A substitutional As impurity (As_Te) in trigonal Te (space group P3_121) (each chemical potential set to the energy per atom of the pure element) was studied in r2SCAN+rVV10 with HSE06 band edges (remark: an unsure finite-size correction; not checked against measurements), where its energy of defect formation with the Fermi level at the gap centre equals 0.38 eV and its favored charge state for the Fermi level at the gap center equals -1 e. Within r2SCAN with HSE06 band edges, Mo at the Al position (Mo_Al) in monoclinic ordered Ga0.125Al0.875N (space group Cm) (ordered alloy, 4-fold N-coordinated 4b site, mean host bond length 1.89 Å, pure-element chemical potentials) (remark: not checked against measurements) is found to have an energy of defect formation with the Fermi level at the gap centre of 4.51 eV and a favored charge state for the Fermi level at the gap center of 1 e. A substitutional Cr impurity (Cr_Si) in Si (each chemical potential set to the energy per atom of the pure element) was studied in rev-vdW-DF2 with HSE06 band edges (remark: not checked against measurements), where its energy of defect formation with the Fermi level at the gap centre equals 2.50 eV and its favored charge state for the Fermi level at the gap center equals 0.00 e. Within r2SCAN+rVV10 with HSE06 band edges, an interstitial C atom (C_i) in monoclinic As2Se3 (space group C2/m) (growth conditions chosen to minimise the dopant's formation energy, C chemical potential 0 eV referenced to the element) (remark: a lower state may be missing; not checked against measurements) is found to have an energy of defect formation with the Fermi level at the gap centre of 3.09 eV. An interstitial N atom (N_i) in monoclinic B4C (space group Cm) (each chemical potential set to the energy per atom of the pure element) was studied in rev-vdW-DF2 with HSE06 band edges (remark: a lower state may be missing; not checked against measurements), where its energy of defect formation with the Fermi level at the gap centre equals 0.91 eV and its favored charge state for the Fermi level at the gap center equals -1 e. An interstitial Ta atom (Ta_i) in rhombohedral Sb2Te3 (each chemical potential set to the energy per atom of the pure element) was studied in r2SCAN+rVV10 with HSE06 band edges (remark: an unsure finite-size correction; a lower state may be missing; not checked against measurements), where its energy of defect formation with the Fermi level at the gap centre equals 1.87 eV and its favored charge state for the Fermi level at the gap center equals 2 e. Re at the Si position (Re_Si) in β-SiC (each chemical potential set to the energy per atom of the pure element) was studied in rev-vdW-DF2 with HSE06 band edges (remark: not checked against measurements), where its energy of defect formation with the Fermi level at the gap centre equals 4.18 eV and its favored charge state for the Fermi level at the gap center equals 1 e. O at the As position (O_As) in CuAu-ordered Ga0.5Al0.5As (atomically ordered alloy, each species in equilibrium with its pure elemental phase) was studied in DFT-HSE06 (remark: not checked against measurements), where its energy of defect formation with the Fermi level at the gap centre equals -1.33 eV, its favored charge state for the Fermi level at the gap center equals 1 e, its defect formation energy at the valence band maximum (q = +1) equals -2.25 eV and its defect formation energy at the valence band maximum (q = -1) equals -0.01 eV. An interstitial Si atom (Si_i) in cubic In2O3 (each chemical potential set to the energy per atom of the pure element) was studied in rev-vdW-DF2 with HSE06 band edges (remark: a lower state may be missing; an unsure finite-size correction; not checked against measurements), where its energy of defect formation with the Fermi level at the gap centre equals -4.10 eV and its favored charge state for the Fermi level at the gap center equals 4 e. An interstitial Au atom (Au_i) in ZnO (each chemical potential set to the energy per atom of the pure element) was studied in rev-vdW-DF2 with HSE06 band edges (remark: a lower state may be missing; not checked against measurements), where its energy of defect formation with the Fermi level at the gap centre equals 3.48 eV and its favored charge state for the Fermi level at the gap center equals 1 e. Interstitial H in MgAl2O4 spinel (space group Fd-3m) (with the pure elements as reservoirs) was studied in rev-vdW-DF2 with HSE06 band edges (remark: a lower state may be missing; not checked against measurements), where its energy of defect formation with the Fermi level at the gap centre equals 1.51 eV and its favored charge state for the Fermi level at the gap center equals 1 e. Be at the Zr position (Be_Zr) in polar orthorhombic ZrO2 (each chemical potential set to the energy per atom of the pure element) was studied in r2SCAN with HSE06 band edges (remark: not checked against measurements), where its energy of defect formation with the Fermi level at the gap centre equals 5.72 eV and its favored charge state for the Fermi level at the gap center equals -2 e.